CoBeAl3 (space group Cmcm), spin-orbit: if heavy by r2SCAN → ρph(300 K) along the best-conducting direction (r2SCAN, SOC-corrected where applicable) 13.38 μΩ·cm, maximum-to-minimum directional resistivity ratio from r2SCAN with any spin-orbit coupling correction 1.27, electron-phonon resistivity at 77 K in the Ziman approximation 1.26 μΩ·cm, temperature coefficient of the phonon-limited resistivity at 300 K (r2SCAN, with any spin-orbit correction) 0.421 % per K, r2SCAN Drude scattering time τ of electrons at 300 K, including any SOC correction 19.4 fs, unscreened plasma frequency (r2SCAN, spin-orbit corrected where applicable) 4.16 eV
intermetallic LiCa2Mg3 (space group R-3m) by r2SCAN → ρph(300 K) along the best-conducting direction (r2SCAN, SOC-corrected where applicable) 8.21 μΩ·cm, phonon-limited mass resistivity at 300 K 14.7 μΩ cm g/cm³
titanium beryllium boride (Ti3BeB5) (space group R32), spin-orbit: if heavy by r2SCAN → ρph(300 K) along the best-conducting direction (r2SCAN, SOC-corrected where applicable) 6.49 μΩ·cm, maximum-to-minimum directional resistivity ratio from r2SCAN with any spin-orbit coupling correction 1.14, ρph(77 K) from Ziman's formula (r2SCAN, with any SOC correction) 0.20 μΩ·cm, phonon-limited (1/ρ)(dρ/dT) at T = 300 K 0.536 % per K, r2SCAN Drude scattering time τ of electrons at 300 K, including any SOC correction 27.7 fs, unscreened plasma frequency (r2SCAN, spin-orbit corrected where applicable) 5.11 eV